Simulation summary

compound	symmetry	case	functional	remark	result
IrO2	P42/mnm	(100) surface, 11.4 Å film	GGA-PBE	-	density of states within about 0.2 eV of the Fermi level 0.837 states/eV per atom
YMoSe3	P3m1	-	LDA	-	density of states within about 0.2 eV of the Fermi level 0.639 states/eV per atom; spin polarisation near the Fermi level -3.01 %; largest spin moment on one atom 0.809 μB
Ta3S5Te	Cm	freestanding sheet, 2-layer stack	PBE+D3(BJ)	doubtful	density of states within about 0.2 eV of the Fermi level 0.340 states/eV per atom
TiNiSi2	Pmmn	(0 0 1) surface, slab thickness = 4.8 Å	RPBE	-	density of states within about 0.2 eV of the Fermi level 0.607 states/eV per atom
L21 MnNi2Sb	-	(1 1 0) surface, slab thickness = 6.3 Å	r²SCAN	-	density of states within about 0.2 eV of the Fermi level 0.680 states/eV per atom; spin polarisation near the Fermi level -18.53 %; largest spin moment on one atom 4.068 μB
NiCu2	C2/m	(1 0 0) surface, slab thickness = 3.8 Å	GGA-PBE	doubtful	density of states within about 0.2 eV of the Fermi level 1.118 states/eV per atom
ZrSeTe	P3m1	freestanding sheet, 2-layer stack	GGA-PBEsol	-	density of states within about 0.2 eV of the Fermi level 0.261 states/eV per atom
δ′-niobium mononitride	-	(11-20) surface, slab thickness = 8.9 Å	GGA-PBEsol	-	density of states within about 0.2 eV of the Fermi level 0.414 states/eV per atom
Pd	Fm-3m	(111) surface, 4.6 Å film	r²SCAN	-	density of states within about 0.2 eV of the Fermi level 2.195 states/eV per atom
AuCu3-type ScPd3	-	(1 1 1) surface, slab thickness = 9.1 Å	GGA-PBE	-	density of states within about 0.2 eV of the Fermi level 0.690 states/eV per atom
Ag2PdSn	Pmmn	(1 0 0) surface, slab thickness = 4.7 Å	GGA-PBEsol	-	density of states within about 0.2 eV of the Fermi level 0.538 states/eV per atom
HfZrTiN3	Imm2	(0 1 0) surface, slab thickness = 4.5 Å	LDA	-	density of states within about 0.2 eV of the Fermi level 0.507 states/eV per atom
NiZnAs2Te2	Pmn21	(100) surface, 6.5 Å film	r²SCAN	-	density of states within about 0.2 eV of the Fermi level 0.735 states/eV per atom
elemental silver	-	(0001)-oriented film, thickness of about 14 Å, with substitution of the outermost Ag by Cu	PBE+rVV10L	-	density of states within about 0.2 eV of the Fermi level 0.322 states/eV per atom
Ni2GaBi	Pmn2_1	-	GGA-PBE	doubtful: the k-mesh, or the interpolation on it, may be too coarse	density of states within about 0.2 eV of the Fermi level 0.592 states/eV per atom
Fe4Ni	I4/mmm	(0 0 1) surface, slab thickness = 21.3 Å	GGA-PBE	-	density of states within about 0.2 eV of the Fermi level 1.036 states/eV per atom; spin polarisation near the Fermi level -62.64 %; largest spin moment on one atom 2.855 μB